Calculated properties

r2SCAN predicts that a neutral vacant Sr site (Va(Sr)) in Sr3In2P4 in Pnnm (Sr-rich chemical potentials) has an E_f of 4.67 eV.
r2SCAN predicts that a neutral N vacancy in Sc3AuN in Imma (N-rich) has an E_f of 4.53 eV.
r2SCAN predicts that a neutral vacant Ni site (Va(Ni)) in NdNiSn in Pnma (Ni-rich chemical potentials) has an E_f of 0.90 eV.
r2SCAN predicts that a neutral vacant N site (Va(N)) in Hf4AlC2N in P63/mmc (N-rich chemical potentials) has an E_f of 3.47 eV.
r2SCAN+rVV10 predicts that a neutral Al vacancy in PKU-5 (Al4B6O15) (Al-rich) has an E_f of 13.57 eV.
r2SCAN+rVV10 predicts that a neutral vacant Ga site (Va(Ga)) in RbGaTe2 in I4/mcm (Ga-rich chemical potentials) has an E_f of 2.99 eV.
r2SCAN predicts that a neutral vacant N site (Va(N)) in UZr3N4 in P2/c (N-rich chemical potentials) has an E_f of 3.79 eV.
r2SCAN gives a neutral vacant O site (Va(O)) in CaTeO4 in Pbcn (O-rich chemical potentials) an E_f of 2.22 eV.
r2SCAN predicts that a neutral vacant Fe site (Va(Fe)) in Ta3Fe8Al in P3m1 (Fe-rich chemical potentials) has an E_f of 1.70 eV.
r2SCAN gives a neutral vacant N site (Va(N)) in ScTi2N3 in Immm (N-rich chemical potentials) an E_f of 3.44 eV.
r2SCAN+U predicts that a neutral O vacancy in Mn(NO3)2 in Pa-3 (O-rich) has an E_f of 1.52 eV.
r2SCAN predicts that a neutral vacant C site (Va(C)) in TbCoC2 in Amm2 (C-rich chemical potentials) has an E_f of 1.66 eV.
r2SCAN gives a neutral vacant O site (Va(O)) in Sr6ScGa(BO3)6 in R-3 (O-rich chemical potentials) an E_f of 6.07 eV.
r2SCAN predicts that a neutral Ba vacancy in BaPd5 in P6/mmm (Ba-rich) has an E_f of 4.87 eV.
r2SCAN predicts that a neutral vacant Fe site (Va(Fe)) in V2FeB2 in P4/mbm (Fe-rich chemical potentials) has an E_f of 2.68 eV.
r2SCAN gives a neutral Sc vacancy in MnSc2O4 in Imma (Sc-rich) an E_f of 6.14 eV.